First-principles data

La2AuAs2O (#12) by r2SCAN meta-GGA (remark: elastically unstable) => single-crystal elastic constant C44 21.3 GPa, single-crystal elastic constant C55 25.4 GPa, single-crystal elastic constant C66 15.4 GPa, single-crystal elastic constant C15 -14.9 GPa, single-crystal elastic constant C25 1.1 GPa, single-crystal elastic constant C35 0.7 GPa